First-principles data

GaAs0.1875Sb0.8125/In0.1875Al0.8125Sb interface on a (110) GaSb substrate by HSE06 + SOC → conduction band offset Ec(second layer) − Ec(first layer) 0.677 eV, valence band offset Ev(first layer) − Ev(second layer) 0.198 eV, computed bandgap of the first layer 0.312 eV, computed bandgap of the second layer 1.187 eV